First-principles data

At the r²SCAN+rVV10 with HSE06 band edges level, the chalcopyrite CuBS2(110)/hexagonal MoSe2(0001) heterojunction, coincidence cell 2 shows a valence offset (film less substrate) of -0.673 eV and a conduction offset (film less substrate) of 0.662 eV.